r2SCAN+DMFT at 600 K with a fixed double counting predicts that NbV5C3 in C2/m has a spectral weight on magnetic ions normalised to the total at the poorer edge of the DMFT energy gap, assigned 0 if there is no gap or a broad band sets it of 0.00 %.